Crystal	Functional	Vertical position of Zr above the clean surface's outermost atoms [Å]	Shift of Zr from its lattice site [Å]	Distance from the zirconium atom to its nearest aluminum neighbor [Å]	QTAIM charge of Zr [e]	max. host atom displacement [Å]
Zr in place of one Al atom 2.4 Å below the Al(111) surface	rev-vdW-DF2	-2.33	0.06	2.87	0.68	0.13